Simulation summary

formula  space group  case  theory  remark  result
wurtzite GaN  P63mc  As on N's site next to interstitial N, net spin 0 μB at charge +3 and 1 μB at charge +2  HISS  it has rearranged away from the named sites; one charge is never the lowest (negative U); from an extrapolated curve; such values missed their lab check  lattice relaxation energy in charge state +2, starting from the relaxed structure of charge state +3 2.10 eV
IGZO  P2/m, #10  nearest-neighbor Hf_In–F_i pair, cation-ordered model, 6-fold O-coordinated In site, mean neighbour distance 2.19 Å, spin moment 0 μB at charge +2 and 1 μB at charge +1  DD-r2SCAN  the same atoms are lower as another defect; a lower electronic state was found; from an extrapolated curve; such values missed their lab check  lattice relaxation energy in charge state +1, starting from the relaxed structure of charge state +2 4.16 eV; S (q = +1, from the q = +2 geometry) 120
zinc-blende SiGe  F-43m  vacancy of Ge next to a vacancy of Ge, an ordered alloy, net spin 0 μB at charge 0 and 1 μB at charge -1  HISS  the same atoms are lower as another defect; the spin is unsure; may be a broken-symmetry spin state; such values missed their lab check  lattice relaxation energy in charge state 0, starting from the relaxed structure of charge state -1 0.24 eV; S (q = 0, from the q = -1 geometry) 13; energy of the effective phonon mode at charge 0, 1D configuration coordinate for the 0/-1 transition 19 meV; lattice relaxation energy in charge state -1, starting from the relaxed structure of charge state 0 0.27 eV; S (q = -1, from the q = 0 geometry) 13; energy of the effective phonon mode at charge -1, 1D configuration coordinate for the 0/-1 transition 21 meV
tetragonal STO  I4/mcm, #140  Mo_Ti, spin state with total moment 2 μB for defect charge 0 and 3 μB for defect charge -1  DD-r2SCAN  depends on the cell's size; may include a distortion of the host itself; such values missed their lab check  lattice relaxation energy in charge state 0, starting from the relaxed structure of charge state -1 0.81 eV; S (q = 0, from the q = -1 geometry) 16; energy of the effective phonon mode at charge 0, 1D configuration coordinate for the 0/-1 transition 39 meV; lattice relaxation energy in charge state -1, starting from the relaxed structure of charge state 0 0.74 eV; S (q = -1, from the q = 0 geometry) 15; energy of the effective phonon mode at charge -1, 1D configuration coordinate for the 0/-1 transition 38 meV
C  Fd-3m  Ag on C's site, net spin 3 μB at charge 0 and 2 μB at charge -1  HISS  the spin is unsure; such values missed their lab check  lattice relaxation energy in charge state 0, starting from the relaxed structure of charge state -1 0.12 eV; S (q = 0, from the q = -1 geometry) 2.9; energy of the effective phonon mode at charge 0, 1D configuration coordinate for the 0/-1 transition 40 meV; lattice relaxation energy in charge state -1, starting from the relaxed structure of charge state 0 0.13 eV; S (q = -1, from the q = 0 geometry) 3.0; energy of the effective phonon mode at charge -1, 1D configuration coordinate for the 0/-1 transition 43 meV
2H-aluminum nitride  -  Ir_Al, spin state with total moment 3 μB for defect charge -1 and 2 μB for defect charge -2  r2SCAN  such values missed their lab check  lattice relaxation energy in charge state -1, starting from the relaxed structure of charge state -2 0.98 eV; S (q = -1, from the q = -2 geometry) 56; energy of the effective phonon mode at charge -1, 1D configuration coordinate for the -1/-2 transition 14 meV; lattice relaxation energy in charge state -2, starting from the relaxed structure of charge state -1 1.02 eV; S (q = -2, from the q = -1 geometry) 46; energy of the effective phonon mode at charge -2, 1D configuration coordinate for the -1/-2 transition 18 meV
rutile TiO2  P42/mnm  vacancy of Ti, net spin 0 μB at charge -2 and 1 μB at charge -3, in a metastable form at charge -3  HISS  one charge is never the lowest (negative U); depends on the cell's size; such values missed their lab check  lattice relaxation energy in charge state -2, starting from the relaxed structure of charge state -3 1.12 eV; S (q = -2, from the q = -3 geometry) 15; energy of the effective phonon mode at charge -2, 1D configuration coordinate for the -2/-3 transition 69 meV; energy of the effective phonon mode at charge -3, 1D configuration coordinate for the -2/-3 transition 64 meV
m-hafnia  -  nearest-neighbor W_Hf–H_i pair, total spin moment of 2 μB in the -1 charge state and 1 μB in the -2 charge state, with a metastable structure in the -1 charge state  r2SCAN  from an extrapolated curve; such values missed their lab check  lattice relaxation energy in charge state -2, starting from the relaxed structure of charge state -1 1.09 eV; S (q = -2, from the q = -1 geometry) 41
bixbyite indium(III) oxide  Ia-3, #206  nearest-neighbor Mo_In–Va_In pair, first In site 6-coordinate by O, mean 2.19 Å, second In site 6-coordinate by O, mean 2.19 Å, spin-only moments 0 μB (charge +2) and 1 μB (charge +1), charge +1 in a higher-lying local minimum  HISS  one charge is never the lowest (negative U); such values missed their lab check  lattice relaxation energy in charge state +2, starting from the relaxed structure of charge state +1 1.16 eV; S (q = +2, from the q = +1 geometry) 31; energy of the effective phonon mode at charge +2, 1D configuration coordinate for the +2/+1 transition 33 meV; lattice relaxation energy in charge state +1, starting from the relaxed structure of charge state +2 1.31 eV; S (q = +1, from the q = +2 geometry) 37; energy of the effective phonon mode at charge +1, 1D configuration coordinate for the +2/+1 transition 33 meV
alpha-aluminum oxide  -  Te_O, total spin moment of 1 μB in the +3 charge state and 0 μB in the +2 charge state, with a metastable structure in the +3 charge state  HSE06  one charge is never the lowest (negative U); such values missed their lab check  lattice relaxation energy in charge state +3, starting from the relaxed structure of charge state +2 1.24 eV; S (q = +3, from the q = +2 geometry) 26; energy of the effective phonon mode at charge +3, 1D configuration coordinate for the +3/+2 transition 38 meV; lattice relaxation energy in charge state +2, starting from the relaxed structure of charge state +3 1.40 eV; S (q = +2, from the q = +3 geometry) 29; energy of the effective phonon mode at charge +2, 1D configuration coordinate for the +3/+2 transition 40 meV
3C-SiC  F-43m  Au on Si's site, net spin 3 μB at charge 0 and 2 μB at charge -1  r2SCAN  the spin is unsure; such values missed their lab check  lattice relaxation energy in charge state 0, starting from the relaxed structure of charge state -1 0.23 eV; S (q = 0, from the q = -1 geometry) 4.9; energy of the effective phonon mode at charge 0, 1D configuration coordinate for the 0/-1 transition 36 meV; lattice relaxation energy in charge state -1, starting from the relaxed structure of charge state 0 0.23 eV; S (q = -1, from the q = 0 geometry) 4.6; energy of the effective phonon mode at charge -1, 1D configuration coordinate for the 0/-1 transition 37 meV
alpha-quartz SiO2  P3221  interstitial F, net spin 0 μB at charge +1 and 1 μB at charge 0, in a metastable form at charge 0  r2SCAN  the same atoms are lower as another defect; from an extrapolated curve; such values missed their lab check  lattice relaxation energy in charge state +1, starting from the relaxed structure of charge state 0 1.32 eV; S (q = +1, from the q = 0 geometry) 20
diamond cubic silicon  -  nearest-neighbor Pt_Si–S_Si pair, total spin moment of 1 μB in the -1 charge state and 0 μB in the -2 charge state, with a metastable structure in the -1 charge state  r2SCAN  it has rearranged away from the named sites; one charge is never the lowest (negative U); from an extrapolated curve; such values missed their lab check  lattice relaxation energy in charge state -1, starting from the relaxed structure of charge state -2 0.08 eV; S (q = -1, from the q = -2 geometry) 9.4
β-gallium(III) oxide  C2/m, #12  nearest-neighbor Ca_Ga–Va_Ga pair, Ga sites: CN = 4 to O, d_avg = 1.84 Å, and CN = 4 to O, d_avg = 1.84 Å, M = 3 μB (q = +3), 4 μB (q = +2)  HSE06  it has rearranged away from the named sites; the same atoms are lower as another defect; the spin is unsure; one charge is never the lowest (negative U); from an extrapolated curve; such values missed their lab check  lattice relaxation energy in charge state +3, starting from the relaxed structure of charge state +2 3.14 eV; lattice relaxation energy in charge state +2, starting from the relaxed structure of charge state +3 4.27 eV
orthorhombic Sb2Se3  Pnma  Pt on Sb's site, on the 4c site with 6 Se neighbours at a mean 2.95 Å  r2SCAN+rVV10 with HSE06 band edges  unreliable, as a larger cell changes the relaxation energy greatly  Franck–Condon shift for electron capture at charge +3 0.31 eV; mean phonon energy ħω for electron capture at q = +3 14 meV
zinc-blende GaAs  F-43m  Ga on As's site, net spin 3 μB at charge +1 and 2 μB at charge 0  HISS  the spin is unsure; such values missed their lab check  lattice relaxation energy in charge state +1, starting from the relaxed structure of charge state 0 0.26 eV; S (q = +1, from the q = 0 geometry) 15; energy of the effective phonon mode at charge +1, 1D configuration coordinate for the +1/0 transition 17 meV; lattice relaxation energy in charge state 0, starting from the relaxed structure of charge state +1 0.32 eV; S (q = 0, from the q = +1 geometry) 15; energy of the effective phonon mode at charge 0, 1D configuration coordinate for the +1/0 transition 21 meV
HZO  Pc, #7  S_O, O site, CN = 2 Hf + 1 Zr, ⟨d⟩ = 2.11 Å, M = 1 μB (q = +3) and 0 μB (q = +2), metastable geometry for q = +2  HSE06  one charge is never the lowest (negative U); such values missed their lab check  lattice relaxation energy in charge state +3, starting from the relaxed structure of charge state +2 1.17 eV; S (q = +3, from the q = +2 geometry) 32; energy of the effective phonon mode at charge +3, 1D configuration coordinate for the +3/+2 transition 31 meV; lattice relaxation energy in charge state +2, starting from the relaxed structure of charge state +3 1.67 eV; S (q = +2, from the q = +3 geometry) 46; energy of the effective phonon mode at charge +2, 1D configuration coordinate for the +3/+2 transition 33 meV
zircon (ZrSiO4)  -  N_O, spin state with total moment 1 μB for defect charge 0 and 0 μB for defect charge -1  DD-r2SCAN  such values missed their lab check  lattice relaxation energy in charge state 0, starting from the relaxed structure of charge state -1 1.32 eV; S (q = 0, from the q = -1 geometry) 27; energy of the effective phonon mode at charge 0, 1D configuration coordinate for the 0/-1 transition 43 meV; lattice relaxation energy in charge state -1, starting from the relaxed structure of charge state 0 1.30 eV; S (q = -1, from the q = 0 geometry) 25; energy of the effective phonon mode at charge -1, 1D configuration coordinate for the 0/-1 transition 45 meV
zinc-blende indium(III) phosphide  F-43m, #216  Pt_In, spin state with total moment 3 μB for defect charge 0 and 2 μB for defect charge -1  HSE06  the spin is unsure; such values missed their lab check  lattice relaxation energy in charge state 0, starting from the relaxed structure of charge state -1 0.22 eV; S (q = 0, from the q = -1 geometry) 18; energy of the effective phonon mode at charge 0, 1D configuration coordinate for the 0/-1 transition 11 meV; lattice relaxation energy in charge state -1, starting from the relaxed structure of charge state 0 0.19 eV; S (q = -1, from the q = 0 geometry) 16; energy of the effective phonon mode at charge -1, 1D configuration coordinate for the 0/-1 transition 11 meV
beta-Si3N4  P63/m  P on Si's site next to interstitial O, net spin 1 μB at charge -2 and 0 μB at charge -3, in a metastable form at charge -2  HSE06  it has rearranged away from the named sites; one charge is never the lowest (negative U); such values missed their lab check  lattice relaxation energy in charge state -2, starting from the relaxed structure of charge state -3 1.12 eV; S (q = -2, from the q = -3 geometry) 19; energy of the effective phonon mode at charge -2, 1D configuration coordinate for the -2/-3 transition 51 meV; lattice relaxation energy in charge state -3, starting from the relaxed structure of charge state -2 1.38 eV; S (q = -3, from the q = -2 geometry) 23; energy of the effective phonon mode at charge -3, 1D configuration coordinate for the -2/-3 transition 56 meV
monoclinic ZrO2  P21/c  C on O's site, on the O site with 3 Zr neighbours at a mean 2.09 Å, net spin 2 μB at charge +2 and 1 μB at charge +1, in a metastable form at charge +1  DD-r2SCAN  one charge is never the lowest (negative U); the spin is unsure; such values missed their lab check  lattice relaxation energy in charge state +2, starting from the relaxed structure of charge state +1 1.10 eV; S (q = +2, from the q = +1 geometry) 23; energy of the effective phonon mode at charge +2, 1D configuration coordinate for the +2/+1 transition 41 meV; lattice relaxation energy in charge state +1, starting from the relaxed structure of charge state +2 1.05 eV; S (q = +1, from the q = +2 geometry) 22; energy of the effective phonon mode at charge +1, 1D configuration coordinate for the +2/+1 transition 40 meV
HfSiO4  I41/amd  Zn on Hf's site, net spin 2 μB at charge +2 and 1 μB at charge +1  DD-r2SCAN  the same atoms are lower as another defect; from an extrapolated curve; such values missed their lab check  lattice relaxation energy in charge state +2, starting from the relaxed structure of charge state +1 1.22 eV; S (q = +2, from the q = +1 geometry) 35